Simulation summary

When C at the Σ5 (310)[001] symmetric tilt grain boundary in bcc Mo (interstitial, 1.27 solute atoms per nm²) is calculated with PBEsol + Landauer transport (remark: the same calculation in r2SCAN missed its lab check on pure metals' clean boundaries), the solute-induced increase in specific grain boundary resistance is 0.092 fΩ m², the specific resistance is 0.729 fΩ m², the mean reflection coefficient for electrons is 48.0 % and the conductance per area from the Landauer formula is 0.6584 ×10¹⁵ S/m².
When an C atom in an interstitial site of the asymmetric 70° (10 -6 -4 1)/(8 -6 -2 -9) GB in hcp Ru (site 59 of 94, sorted from most to least stable with an ML potential, 0.99 solute atoms nm⁻²) is calculated with r²SCAN + Landauer transport (remark: this method missed its lab check on pure metals' clean boundaries), the solute-induced increase in specific grain boundary resistance is 0.112 fΩ m², the specific resistance is 0.872 fΩ m², the mean electron reflectivity seen from the (10 -6 -4 1) grain is 55.2 %, the mean electron reflectivity seen from the (8 -6 -2 -9) grain is 60.6 % and the conductance per area from the Landauer formula is 0.6643 ×10¹⁵ S/m².